Compound & Space group & System & Method & Remark & Result & experiment \\
\hline
orthorhombic cobalt diantimonide & - & r2SCAN-optimized geometry with lattice parameters c < a < b & r²SCAN + spin-orbit coupling & - & average Fermi velocity 5.05 ×10⁵ m/s & - \\
SiH$_{3}$ on the Si-terminated tetragonal MoSi$_{2}$(112) surface at an initial O coverage of 7.3 atoms/nm² & - & periodic surface cell of 1.24 square nanometres & optB88-vdW//rev-vdW-DF2 & the same calculation in rev-vdW-DF2 missed its lab check on clean surfaces; the surface itself rearranges; the layer rearranges into a lower form than its reference; the layer has a lower arrangement that the search missed; may include a further rebuilding of the surface & ΔE$_{f}$ [SiH$_{4}$(g)/H$_{2}$(g) reference] -1.06 eV; adsorption energy relative to that on the clean surface (positive = destabilized) -0.26 eV & - \\
α-quartz SiO2(0001) with 9.7 geminal silanols per nm² & - & C atom (bonded to 3 H and In; one of 3 alike) of intact adsorbed InMe3, coverage 0.70 per nm² & r²SCAN ΔSCF on r²SCAN+rVV10 geometries & not checked against measurements & C 1s BE shift relative to C coordinated to 3 H and one In in trimethylindium (TMI) vapor -0.73 eV; initial-state part of the C 1s shift (relative to C bonded to 3 H and In in gaseous InMe3) 0.02 eV; final-state (screening) part of the C 1s shift (relative to C bonded to 3 H and In in gaseous InMe3) -0.75 eV & - \\
the intermediate in the aqueous cleavage of the Ge-Ge bond of Ge(GeH3)2(OH)-GeH3 (a cluster model of germanium) by water & - & 3 further explicit waters, in pure water, direct path with no adduct; at this point: with the bond broken and a new group on the center & B3LYP-D4/C-PCM & - & r(Ge–Ge_leaving) 4.240 Å & - \\
Ba$_{3}$Zr$_{2}$O$_{7}$ (Ruddlesden-Popper) & - & (001) film at +2% biaxial strain, space group Cmcm, the ideal Ruddlesden-Popper cell's axes a ≤ b, single domain at 0 K and fixed strain & DFT (LDA) & not checked against measurements; its symmetry isn't settled & out-of-plane dielectric constant between fields of ±1 MV/cm 21.4; P$_{ind}$ normal to the film (E = 1 MV/cm) 1.81 μC/cm2; energy stored per unit volume at a through-thickness field of 1 MV/cm 0.90 J/cm³ & - \\
isolated neutral Li–I diatomic system & - & ΔE = E$_{pair}$ − ΣE_atom, lowest electronic state identified & scalar-relativistic CCSD(T) & not checked against measurements & pair potential V(r) at r = 0.4 Å 672.1 eV; pair potential V(r) at r = 0.45 Å 503.1 eV; pair potential V(r) at r = 0.5 Å 384.6 eV; pair potential V(r) at r = 0.6 Å 230.4 eV; pair potential V(r) at r = 0.7 Å 140.7 eV; pair potential V(r) at r = 0.8 Å 88.28 eV & - \\
nickel disilicide & No. 225 & substitutional Ni on the Si sublattice paired with a single Si vacancy & DFT (r2SCAN) & this method missed its lab check on diffusion in compounds; which defect holds an off-stoichiometry is unsure & activation energy for diffusion (formation + migration), stoichiometric crystal at 300 °C 3.68 eV & - \\
cation-codoped polar orthorhombic Hf$_{0.5}$Zr$_{0.5}$O$_{2}$ containing Ga (3.12% of cation sites) and Ta (3.12% of cation sites) & - & zero external stress, one Hf$_{15}$Zr$_{15}$GaTaO$_{64}$ SQS supercell, one domain, index 1 for the long axis and 3 for the polar axis, pointing along P relative to fluorite & hybrid DFT (HSE06) & not checked against measurements & elastic stiffness constant C$_{11}$ 332 GPa; elastic stiffness constant C$_{22}$ 404 GPa; elastic stiffness constant C$_{33}$ 402 GPa; elastic stiffness constant C$_{23}$ 130 GPa; elastic stiffness constant C$_{13}$ 92 GPa; elastic stiffness constant C$_{12}$ 125 GPa & - \\
SiH$_{3}$(NiPr$_{2}$) on Ir(111) with one fcc-hollow O per four surface Ir atoms in a (2×2) arrangement & - & intact molecule, surface coverage 0.98 nm^-2 & r²SCAN+rVV10 & at best metastable, as a reacted form is lower in r2SCAN+rVV10 & net Bader charge of the adsorbate 0.15 e; adsorbate-induced work-function shift, Δφ -0.49 eV & - \\
V_O in amorphous In-Ga-Zn-O (In:Ga:Zn = 1:1:4 at. ratio) & - & electron chemical potential at the CBM, ½O$_{2}$ as the reservoir & hybrid DFT (HSE06) & a learned potential made the glass; not checked against measurements; some of its traps are shallow in r2SCAN, and may ionise in a larger cell & standard deviation of the site-dependent formation energy for the charge state q = 0 0.35 eV & - \\
β-Si3N4(0001) with 6.0 NH2 and 6.0 NH per nm² & - & etch step (*N)2(*NH)SiH + H2O(g) → (*N)2SiH(OH)···*NH2 (H2O adding across the Si-N back bond (to *NH)), 1.50 nm² cell & HSE06-D3(BJ)//r²SCAN+rVV10 with a ωB97M-V cluster correction & r2SCAN+rVV10 missed its lab check on barriers & energy barrier from the adsorbed reactants to the transition state 1.70 eV; energy of the transition state with respect to the infinitely separated reactants 1.29 eV; reverse activation energy 0.78 eV & - \\
elemental rhodium & No. 225 & diffusion of interstitial Br & RPBE + harmonic transition-state theory on rescaled r²SCAN geometries and vibrations & not checked against measurements; the small cell strains the interstitial, raising its energy; the small cell strains the saddle, raising its energy; most of the impurity would be trapped at vacancies, so a measured diffusivity would be lower & common logarithm of the diffusion constant in m² s⁻¹ at 100 °C -22.3; common logarithm of the diffusion constant in m² s⁻¹ at 400 °C -14.9; common logarithm of the diffusion constant in m² s⁻¹ at 800 °C -11.5; activation energy for diffusion from the Arrhenius slope at 400 °C 1.23 eV; log10 D$_{0}$ (D$_{0}$ in m²/s, T = 400 °C) -5.7 & - \\
rock salt ZnO with uncompensated vacancies on 2.08% of the O sites & - & stress-free, Zn48O47 cell & r²SCAN+rVV10 & this method missed its lab check & E − E$_{wz}$ 165.1 meV per formula unit & - \\
amorphous In-Ga-Zn-O (In:Ga:Zn = 2:1:2) & - & O atom (bonded to 3 In and 1 Zn; 2.59 Å from the defect) at interstitial H (charge +1; as a hydroxyl; nearest metals Zn at 2.4 Å, In at 2.5 Å, Ga at 2.5 Å, Ga at 2.5 Å and Zn at 2.6 Å) & HSE06 on r²SCAN geometries & such values missed their lab check; a learned potential made the glass; the sign means little, as η is near 1 & ¹⁷O NMR quadrupolar coupling parameter C_Q -1.93 MHz & - \\
Si(110)–H surface & - & band of the Ge-H stretch of GeH bonded to three Si (one mode per cell) at the reacting site before the step H* + H* → H2(g) (at two bonded surface atoms (Si-H and Ge-H)), slab model with a cell area of 1.3 nm² & rev-vdW-DF2 & not checked against measurements & per-cell infrared absorption intensity for light polarized normal to the surface 15 km/mol & - \\
the aqueous equilibrium [MoO4]²⁻ + C2H6O2 ⇌ [MoO3(C2H4O2)]²⁻ + H2O & - & ligand, in any protonation state: ethylene glycol & ωB97M-V/C-PCM//B3LYP-D4 with no outer waters & not checked against measurements, and ωB97M-V/SMD's mean absolute error on binding constants is 8.1 log units & log K value for the reaction at 25 °C -6.4 & - \\
bare tungsten(110) & - & reaction Zr(NMe2)4 → Zr(NMe2)3* + NMe2* (Zr(NMe2)4 = tetrakis(dimethylamido)zirconium) at a full inhibitor layer of (dimethylamino)trimethylsilane (bound by SiMe3(NMe2) → SiC5H14N* + ½ H2; 2.0 per nm²), 1.48 nm² periodic slab model & r²SCAN+rVV10 & not checked against measurements; other bonds change too; the inhibitors move aside, over an unknown barrier & energy of the transition state with respect to the separated reactants 0.53 eV; E$_{a}$ from the adsorbed state 1.23 eV; shift of the transition-state energy by the inhibitor, inhibited less uninhibited surface, each at its best site 4.25 eV; final-state energy with products adsorbed, relative to reactants at infinite separation -0.08 eV & - \\
monoclinic HfO2 & P21/c & interstitial Ta & G0W0 from r²SCAN + r²SCAN relaxation energies & a lower state may be missing; spin-orbit coupling matters here, and is left out; less sure for a partly filled d or f shell; the host's gap may be too narrow; not converged with the cell's size; not checked against measurements & (1+/2+) charge transition level above the VBM 4.18 eV; (0/1+) charge transition level above the VBM 4.81 eV; (1-/0) charge transition level above the VBM 5.17 eV & - \\
tungsten silicide & No. 139 & (001) slab, outer planes as cut: Si/W/Si/Si at depths of 0.0/1.3/2.6/3.9 Å, axes: 3.2 × 3.2 × 7.9 Å & optB88-vdW//rev-vdW-DF2 & not checked against measurements & WF 4.71 eV & WSi2 (I4/mmm): work function = 4.62 eV \\
non-crystalline SiOCN with 11 atom % H (represented by Si$_{40}$O$_{40}$N$_{18}$C$_{10}$H$_{14}$) & - & reaction Si-O + H2 → Si-H + H-O of one molecule with one Si-O bond, at the saddle point, single site chosen for low TS energy (bond length 1.67 Å, attacked Si bound to 3 O and 1 C, leaving O bound to 2 Si at 158° to the reacting bond) & r²SCAN+rVV10 & the glass is a bond-switching model; other bonds change too; the highest of 2 saddles & Si–O distance (attacked atom to leaving atom) 1.91 Å; Si–H distance (attacked atom to the molecule's attacking atom) 2.09 Å; H(attacking)–H(transferred) distance 1.55 Å; leaving O–transferred H separation 0.98 Å & - \\
elementary step CH$_{2}$OH* → CH$_{2}$* + OH* on the Ru/Si-terminated (110) surface of RuSi in the CsCl structure type & - & - & optB88-vdW//rev-vdW-DF2 & the same calculation in rev-vdW-DF2 missed its lab check & E$_{TS}$ − E$_{IS}$, with the adsorbed reactant as initial state 0.25 eV & - \\
amorphous In-Ga-Zn oxide (In:Ga:Zn = 2:3:1) & - & O atom (bonded to 2 Ga and 1 Zn; 2.98 Å from the defect) at an O vacancy holding two H (charge 0; as two H on metals; the missing O was bonded to 1 In and 2 Ga; nearest metals Ga at 1.8 Å, In at 2.1 Å, Ga at 2.5 Å, Zn at 3.3 Å and Ga at 3.4 Å) & HSE06 on r²SCAN geometries & such values missed their lab check; a learned potential made the glass & ¹⁷O NMR quadrupolar coupling parameter C_Q 5.67 MHz & - \\
clean GaSb(110) & - & reaction P (adatom) + Sb (top layer) → P (top layer) + Sb (adatom) (an adatom's exchange into the top layer), 1.58 nm² cell & r²SCAN+rVV10 & not checked against measurements & reaction energy (ΔE$_{rxn}$) -0.19 eV & - \\
4H-SiC:N (P63mc, [N] = 3.0×10²¹ cm⁻³, 6.25% of C sites) & - & periodic array of neutral dopants, site beside 4 Si (quasi-cubic), at the undoped r2SCAN lattice, site symmetry 3m & DFT (r2SCAN) & not checked against measurements; another form is close in energy, and other methods may prefer it & Δ$_{SOC}$(E$_{F}$ − E$_{C}$) for the undoped host with rigid bands at the same electron concentration n 0.000 eV & - \\
aluminium & No. 225 & (111) cleavage with In replacing Al atoms at the fracture plane, 3.63 In atoms/nm² (1 per 4 primitive surface cells), charge-neutral supercell, cleaved between atomic layers 2.30 Å apart & DFT (r2SCAN) & this method missed its lab check & segregation energy per In atom from the bulk to the relaxed fracture surface (negative for an embrittler) -0.94 eV; relative change in relaxed work of separation with respect to the pure crystal -28.8 % & - \\
carborundum & No. 186 & one Ti atom replacing one Si atom at the (0001)-plane stacking fault SF(4,1), 4H phase, Zhdanov symbol read toward the Si-terminated face, defect charge 0, with respect to its quasi-cubic bulk site & r²SCAN (VASP) & not checked against measurements & site energy at 0.3 Å from the fault center toward the cation face (cubic stacking) 0.092 eV; relative energy of the site in a cubic-stacked layer 2.2 Å from the fault centre towards the anion-terminated face 0.101 eV; E$_{seg}$ (hexagonal stacking, 2.8 Å from the fault midplane toward the cation face) 0.084 eV; relative energy of the site in a cubic-stacked layer 4.7 Å from the fault centre towards the anion-terminated face 0.005 eV; E$_{seg}$ (hexagonal stacking, 10.4 Å from the fault midplane toward the cation face) 0.110 eV & - \\
GeS$_{2}$ with an amorphous structure & - & reaction Ge-S + HF → Ge-F + H-S of one molecule with one Ge-S bond, lowest of all such bonds tested & r²SCAN on r²SCAN+rVV10 geometries & barely checked against measurements; a learned potential made the glass; probably about 0.2 eV too low, to judge by coupled cluster on molecules; the molecule may have easier ways to react; includes a lasting rearrangement of the glass; a higher saddle may lie on the way & TS energy (relative to the isolated molecule and bare glass) 0.16 eV & - \\
the gas-phase dissociative ionization e⁻ + ZnEt(NEt2) → ZnEt + NEt2⁺ (rearranged) + 2 e⁻ & - & - & PBE0-D3(BJ)//ωB97X-D3(BJ) & not checked against measurements & 0 K thermochemical threshold energy 8.02 eV & - \\
Ti_ad on free-standing ML 2H-WSe$_{2}$ & - & - & r²SCAN+rVV10 + spin-orbit coupling & the same atoms are lower as another defect; such values missed their lab check & (0/1+) charge transition level above the VBM 0.74 eV; (0/1+) charge transition level below the CBM 0.68 eV; (+1/0) charge transition level relative to the vacuum level -4.35 eV; (1-/0) charge transition level above the VBM 1.72 eV; (1-/0) charge transition level below the CBM -0.31 eV; (0/-1) charge transition level relative to the vacuum level -3.37 eV & - \\
clean 2×1-reconstructed Si(001) surface with one As atom at the nearest like surface site to which the reaction site is not bonded & - & reaction GeH4(g) → GeH3* + H* (dissociative adsorption) at the two atoms of one dimer (bare Si and bare Si), 2.36 nm² simulation cell & rev-vdW-DF2//r²SCAN+rVV10 & r2SCAN+rVV10 missed its lab check on barriers & activation barrier from the adsorbed state 0.35 eV; E$_{TS}$ − E(separated reactants) -0.01 eV; reverse activation energy 2.22 eV & - \\
RuOF$_{4}$ + N$_{2}$H$_{4}$ → RuO(NH$_{2}$NH)F$_{3}$ + HF (gas-phase protonolysis) & - & - & transition-state theory with Eckart tunneling on PBE0-D3(BJ)//ωB97X-D3(BJ) & the same calculation in ωB97M-V missed its lab check on rates; in ωB97M-V at 300 °C it's limited by collisions, so only an upper bound; overstated, as the saddle lies below the reactants & common logarithm of the high-pressure limiting rate coefficient in cm³ molecule⁻¹ s⁻¹ at 100 °C -9.4; common logarithm of the high-pressure limiting rate coefficient in cm³ molecule⁻¹ s⁻¹ at 200 °C -9.3; common logarithm of the high-pressure limiting rate coefficient in cm³ molecule⁻¹ s⁻¹ at 300 °C -9.3; common logarithm of the high-pressure limiting rate coefficient in cm³ molecule⁻¹ s⁻¹ at 400 °C -9.3 & - \\
bare copper(111) & - & reaction HfCp(NMe2)3 → C11H22HfN3* + H* (by C-H scission; HfCp(NMe2)3 = (cyclopentadienyl)tris(dimethylamido)hafnium) at a full inhibitor layer of methanesulfonic acid (bound by MeSO3H → CH3SO3* + ½ H2; 5.4 per nm²), less one molecule per cell,, 1.48 nm² periodic slab model & rev-vdW-DF2//r²SCAN+rVV10 & not checked against measurements; an unconfirmed saddle; the inhibitors move aside, over an unknown barrier; the reference layer relaxed to a lower form & energy of the transition state with respect to the separated reactants 0.05 eV; E$_{a}$ from the adsorbed state 0.78 eV; shift of the transition-state energy by the inhibitor, inhibited less uninhibited surface, each at its best site 0.39 eV & - \\